Calculated properties

With DFT-PBE, we obtain for Na3KCl4 in Pm-3m a G_VRH of 12.53 GPa, a Young's modulus (Voigt–Reuss–Hill average) of 31.54 GPa, a Γ-point frequency of the computational cell's topmost phonon branch of 226.6 cm^-1, a mixing energy relative to NaCl and KCl in the Fm-3m structure of 40.85 meV/atom, a ν_VRH of 0.258 and a longitudinal sound speed in the polycrystalline material of 4.375 km s⁻¹.